Computed values

formula, space group, system, functional, remark, result
rutile TiO2 supercell (8 formula units) with 1 Y and 1 V substituting for Ti atoms, -, "lowest-energy configuration found, relaxed to zero stress, space group Cm, parent rutile axes with a ≤ b", PBEsol, not checked against measurements; functionals give different forms of the rutile cell, lattice constant a 4.716 Å; lattice constant b 4.716 Å; lattice constant c 3.017 Å; volume per formula unit 33.45 Å³; largest deviation of a cell angle from 90° 4.4 degrees
β-silicon nitride, "P63/m, #176", "point defect C_{N}, charge state 0, total spin 1/2, N site with CN = 3 (avg. N–Si 1.73 Å), point group ≈ C3h", DD-PBE0 on HSE06 geometries, -, net spin on all the C atoms 0.73 electrons; net spin on all the N atoms 0.21 electrons; net spin on all the Si atoms 0.06 electrons